Compound & Symmetry & Case & Method & Remark & Result \\
\hline
Pb3S2Se & Immm & (001) slab, 12.7 Å film & DFT-LDA & - & electron affinity 3.67 eV \\
Lu2NbVO8 (lutetium niobium vanadium oxide) & I-4 & - & DFT (PBEsol) & doubtful & lattice constant c 10.83 Å \\